DFT results

CaSc2O4 (Pmmn)
functional: DFT (r2SCAN)
bulk modulus B: 120 GPa

Ni2Cu (No. 164), (01-11)-oriented surface
functional: DFT (r2SCAN)
work function Φ: 4.86 eV

MgBeH4 (No. 63)
functional: DFT (r2SCAN)
average E_des (full H2 desorption): 0.54 eV per molecule
theoretical gravimetric H2 release capacity: 10.80 %

Fe2SiN3 (No. 36)
functional: DFT (r2SCAN)
theoretical energy gap: 0.00 eV

rock-salt BaO (Fm-3m)
functional: DFT (r2SCAN)
modulus of rigidity: 37 GPa
elastic modulus: 96 GPa
experiment: shear modulus = 36 GPa (298 K)

LiTi2Te4 (No. 166), (01-12)-oriented surface
functional: r2SCAN+rVV10
surface energy per unit area: 0.44 J m-2

NiSc2O4 (No. 2)
functional: r2SCAN+U
magnetization M: 0.00 μB/atom

Mg4InPSe4 (No. 36)
functional: r2SCAN+rVV10
atomic volume: 26.1 Å³ per atom